Simulation summary

compound; space group; method; first-step weight loss due to O2 release [%]
Bi3ScO6; R-3; r2SCAN meta-GGA; 9.4
Li4Sn3O8 (lithium tin oxide); R-3m, No. 166; r2SCAN meta-GGA; 6.3
Al2SnO4 (aluminum tin oxide); Ama2, No. 40; r2SCAN meta-GGA; 6.8